DFT results

| Formula | Symmetry | System | Method | Remark | Result |
|---|---|---|---|---|---|
| Cs4KH5 | R-3m | - | r2SCAN | doubtful | me* 0.50 mₑ |
| monoclinic C1 Co1 Fe1 Ge2 La2 | Cm, no. 8 | (010) facet, film thickness 10.1 Å | PBEsol | - | electronic density of states near the Fermi level (within about 0.2 eV) 0.784 states/eV per atom |
| triclinic PdGaF6 (palladium gallium fluoride) | P-1, no. 2 | (010) facet, film thickness 11.2 Å | r²SCAN+SOC | doubtful: it includes the strain energy of another functional's geometry | surface energy σ 0.43 J/m^2 |
| zinc-blende BePo | - | (110) facet, film thickness 10.3 Å | HSE06 | - | calculated smallest valence-to-conduction band gap at the same k-point 2.544 eV |
| MgLa2Al | P4/mmm | (110) surface, 10.7 Å film | r²SCAN+D3(BJ)-ATM | doubtful: the cells may differ in a second way, such as a distortion that only some of them made, so their differences needn't come from the stated change | electronic density of states near the Fermi level (within about 0.2 eV) 1.044 states/eV per atom |
| monoclinic intermetallic MoAl5 | C2/c, no. 15 | Ag_Al center (next to 10 Al and 2 Mo), 1-in-30 replacement | r2SCAN | - | cell parameter a 8.488 Å; b-axis lattice constant 4.905 Å; cell length c 9.229 Å; doped-site bond distance d_avg, averaged over the 12 nearest neighbours 2.788 Å; ΔV/V (per-atom volumes) 0.404 % |
| tetragonal MgNiN (magnesium nickel nitride) | P4/mmm, no. 123 | - | r2SCAN | - | elastic stiffness c12 74.21 GPa; elastic stiffness c13 64.83 GPa; elastic stiffness c33 545.5 GPa; elastic stiffness c44 51.98 GPa; largest single-site spin moment (m_max) 0.639 μ_B; νH 0.271 |
| MgPd3P (magnesium palladium phosphide) | - | (010) film, ~8 Å thick, indexed on the ordered crystal's axes | HISS+SOC | - | electronic density of states near the Fermi level (within about 0.2 eV) 0.360 states/eV per atom |